DFT results

crystal  space group  system  functional  remark  (2+/1+) double donor level above the valence band [eV]  (2+/1+) double donor level below the conduction band [eV]  (1+/0) donor level above the valence band [eV]  (1+/0) donor level below the conduction band [eV]
CaLaAgTe3  P2_1/m  Te vacancy, site 2e at 0.75 0.25 1.0  r²SCAN+rVV10 with HSE06 band edges  further charges may be stable  0.46  0.79  0.54  0.71